Q: What does HSE06+D3 give for (NH3OH)N5·2H2O [#14]?
A: The computed band gap is 7.40 eV.

Q: What does DD-RSH-CAM give for zinc-blende BeO?
A: The computed band gap is 10.92 eV.
As measured, BeO (P63mc) has a band gap of 10.6 eV.

Task: estimate the r2SCAN+rVV10 result for K3C4S [#166].
Answer: computed band gap 0.00 eV

Q: What does TASK give for Sn3Ti2O10 [#29]?
A: The computed band gap is 3.59 eV.